Simulation summary

PBEsol on HSE06 geometries run on MgO [Fm-3m], Na on Mg's site next to a vacancy of Mg, charge 0, spin 3/2, about Cs symmetry, nucleus: O with 6 Mg at 2.09 to 2.16 Å, 2.77 Å from the atom with the most spin finished: ¹⁷O hyperfine coupling (A_xx + A_yy + A_zz)/3 = -1.81 MHz, axial component of the ¹⁷O hyperfine tensor, (A∥ − A_iso)/2 = -4.58 MHz, ¹⁷O NQCC = -1.33 MHz, atomic spin population (Voronoi partitioning) = 0.088 electrons
RPBE run on O diffusion along the Σ27 (115)[1-10] symmetric tilt grain boundary in fcc Cu (remark: the same calculation in r2SCAN missed its lab check) finished: interstitial O migration energy along [1-10] = 0.29 eV, interstitial O migration energy along [55-2] = 1.06 eV
harmonic transition-state theory on optB88-vdW//rev-vdW-DF2 run on surface reaction NH3_ads → NH2_ads + H_ads on Ir(211) with 9.1 × 10¹⁴ cm⁻² of preadsorbed NH, surface cell area 1.09 nm² (remark: the same calculation in rev-vdW-DF2 missed its lab check on clean surfaces' barriers) finished: 200 °C forward rate constant, log10(k/s⁻¹) = -0.6, 300 °C forward rate constant, log10(k/s⁻¹) = 1.7, 400 °C forward rate constant, log10(k/s⁻¹) = 3.4, log₁₀ of the reaction probability per gas-surface collision at 300 °C, without blocking by the layer = -7.1
RPBE+D4 run on Mg at the coincidence interface of Cu(111) with two sheets of 2H-MoS2, interfacial solute density of one atom per 1.04 nm², 19:12 surface cells in coincidence at 6.6°, MoS2 side strained by -0.2% and -0.2% (remark: not checked against measurements; an idealized interface, with no sites tried inside the MoS2) finished: energy change on moving the solute from a substitutional site in bulk Cu to the most stable segregation site = -0.51 eV
r²SCAN run on orthorhombic RhSi [Pnma, no. 62], substitutional cadmium impurity at the silicon site (Cd_Si) finished: q_Bader(Cd) = 0.37 e, Cd site moment, m(Cd) = 0 Bohr magnetons, Ω_rel = 8.5 Å3, d_min(Cd-Rh) = 2.58 Å, d_min(Cd-Si) = 2.73 Å
TASK run on interstitial O close to the a-Al2O3/(-201)-oriented β-Ga2O3 interface, 4.2 Å into the β-Ga2O3 from interface 1, bonded to 2 O at charge +2, bonded to 3 Ga at charge -2 (remark: one site in one model; shallow levels aren't counted; its depth differs with its charge) finished: stable charge with the Fermi level at the VBM of β-Ga2O3 = 1 e, ground-state charge q at the n-type limit (E_F = CBM) of β-Ga2O3 = -2 e
LAK with a full core hole on r²SCAN geometries run on amorphous In-Ga oxide (In:Ga = 1:5), O atom (of a hydroxyl; neighbours Ga at 1.83 Å (which has 4 O), Ga at 2.07 Å (5 O); H at 0.983 Å; 0.98 Å from the defect) at interstitial H (charge +1; as a hydroxyl; nearest metals Ga at 2.3 Å, Ga at 2.6 Å, Ga at 2.6 Å, Ga at 2.7 Å and Ga at 2.9 Å), 1 eV broadening, energy scale calibrated to ZnO's measured peak (remark: not checked against measurements; a learned potential made the glass) finished: O K-edge σ_abs at peak 1 of 4 = 0.92 Mb, oxygen K-edge photoabsorption cross section at peak 2 of 4 = 1.14 Mb, maximum cross-section of the 3rd of 4 peaks in the O K-edge absorption spectrum = 1.27 Mb, O K-edge absorption cross section at the 4th of 4 peaks = 0.37 Mb
RPBE//rev-vdW-DF2 run on CH3N(CH2)CH2CH2N(CH3)CH3 adsorbed on (110)-oriented, Al/Co-terminated CoAl after prior adsorption of 2.2 I atoms per nm², surface cell area 0.91 nm² (remark: the same calculation in rev-vdW-DF2 missed its lab check on clean surfaces) finished: ΔE_form with CH4, NH3 and H2 gases as the energy reference = 8.07 eV, coverage-induced change in adsorption energy from the clean surface (positive if weaker) = 0.25 eV
r²SCAN on HSE06 geometries run on alpha-Al2O3, substitutional fluorine impurity at the oxygen site complexed with a substitutional carbon impurity at the aluminum site (F_O–C_Al), charge +3, spin 1/2, about C1 symmetry, nucleus: Al with 5 O at 1.81 to 2.00 Å, 2.0 Å from the atom with the most spin finished: quadrupole coupling constant C_Q(²⁷Al) = 7.79 MHz, atomic spin population (Voronoi partitioning) = -0.006 electrons
HSE06 on r²SCAN geometries run on amorphous In-Ga-Zn oxide (In:Ga:Zn = 1:3:2), O atom (bonded to 1 In and 2 Ga; 3.69 Å from the defect) at an O vacancy holding one H (charge +1; as H on metal; the missing O was bonded to 2 Ga and 1 Zn; nearest metals Ga at 1.8 Å, Zn at 2.0 Å, Ga at 2.8 Å, Zn at 3.3 Å and Ga at 3.5 Å) (remark: such values missed their lab check; a learned potential made the glass; includes a lasting rearrangement of the glass) finished: ¹⁷O QCC (C_Q) = 5.36 MHz
r²SCAN ΔSCF run on zinc-blende InP [F-43m], C on P's site next to a vacancy of P, charge +2, atom: P with 4 In at 2.49 to 2.61 Å, 4.2 Å from the defect (remark: such values missed their lab check, which had only other elements; one k-point can split like atoms by about 0.3 eV) finished: P 2p core-level binding energy shift from the defect-free crystal = 0.62 eV, P 2p initial-state CLS vs. defect-free bulk = 0.64 eV, final-state relaxation contribution to the P 2p BE shift from the perfect-lattice value = -0.02 eV
ωB97M-V/C-PCM//B3LYP-D4 run on the aqueous cleavage of the Ti-O bond of Ti(OH)3-OTi(OH)3 (a cluster model of TiO2) by HF, no further explicit waters, etchant at 1 mol/L, a path on which the metal first binds the new group (remark: this method missed its lab check; includes the metal's uptake of water; the metal may hold too few waters; forms with a further bridge, which can be much lower, were left out) finished: free energy of the pre-reaction complex with respect to the isolated reactants at 25 °C = -4.4 kJ mol⁻¹, ΔG_TS1 referenced to the separate reactants (Ti–F bond making and H transfer, T = 25 °C) = -1.7 kJ mol⁻¹, Gibbs free energy of the first intermediate (bond intact, new non-water ligand on the metal) relative to the separated reactants at 25 °C = -47.0 kJ mol⁻¹, free energy of the second transition state (2 hydrogen transfers) with respect to the isolated reactants at 25 °C = 38.7 kJ mol⁻¹, free energy of intermediate 2, with the bond unbroken and a new non-aqua ligand on the metal centre, relative to the isolated reactants at 25 °C = -10.4 kJ mol⁻¹, Gibbs free energy of TS3 (Ti-O bond cleavage) relative to the separated reactants at 25 °C = -1.4 kJ mol⁻¹
HSE06 run on baddeleyite-type HfO2, substitutional tin impurity at the hafnium site complexed with a substitutional silicon impurity at the hafnium site (Sn_Hf–Si_Hf), charge-state-specific ground-state geometry (remark: the supercell may bias an open shell's anisotropy; not checked against measurements) finished: shift of the defect formation energy on -1.5% hydrostatic volume change, q = +1, Fermi level pinned at the valence band maximum = 57 meV, shift of the defect formation energy on +1.5% hydrostatic volume change, q = +1, Fermi level pinned at the valence band maximum = -94 meV, strain-induced shift in formation energy under -2% in-plane biaxial strain on (001), q = +1, E_F = E_VBM = -424 meV, strain-induced shift in formation energy under +2% in-plane biaxial strain on (001), q = +1, E_F = E_VBM = 63 meV, strain-induced shift in formation energy for charge state q = +1 with E_F at the valence band maximum, uniaxial stress along [100], ε = -1% = -50 meV, strain-induced shift in formation energy for charge state q = +1 with E_F at the valence band maximum, uniaxial stress along [100], ε = +1% = 43 meV
PBEsol run on Ge(100)-(2×1), with one H on each dimer atom, band of the rock of CH3 bonded to N (mixed with the antisymmetric N-C stretch of CH3 bonded to N; the 3rd highest in wavenumber of 3 such; one mode per cell) at the reacting site after the step Ge-H* + SiMe3(NMe2) → Ge-NMe2* + SiHMe3, 1.3 nm² cell (remark: not checked against measurements; the product may have lower forms) finished: integrated IR absorption intensity per cell, polarised along the surface normal = 0.1 km/mol
PBEsol run on single Mn adatom at a densely packed step edge of Pt(100) finished: ΔE(terrace → step foot) = -0.252 eV
optB86b-vdW on r²SCAN geometries run on orthorhombic IrSi [Pnma, no. 62], substitutional cobalt impurity at the iridium site (Co_Ir) (remark: not checked against measurements) finished: Co impurity formation energy, referenced to bulk Co and bulk Ir = 0.35 eV